According to r2SCAN meta-GGA, KIr2Ga2 (I4/mmm) has a net magnetic moment of 0.00 μB per atom.

At the r2SCANh level, Ba4As2O (Cmce, No. 64) shows a net magnetic moment of 0.00 μB per atom.

At the DFT (PBE) level, Ta8GeTe (P4/nmm, No. 129) shows a net magnetic moment of 0.00 μB per atom.

At the r2SCAN+U+rVV10 level, MnO3H3 (Cc, No. 9) shows a net magnetic moment of 0.57 μB per atom.

According to HSE06 hybrid DFT, LiCs2PO4 (Cmc2_1, No. 36) has a net magnetic moment of 0.00 μB per atom.

At the r2SCAN+rVV10 level, the potassium mercury scandium telluride KHgScTe3 (R3m, No. 160) shows a net magnetic moment of 0.00 μB per atom.

According to r2SCAN meta-GGA, the strontium iridium fluoride SrIrF7 (C2/m, No. 12) has a net magnetic moment of 0.00 μB per atom.

According to r2SCAN meta-GGA, the aluminum chromium oxide AlCrO2 (R-3m, No. 166) has a net magnetic moment of 0.00 μB per atom.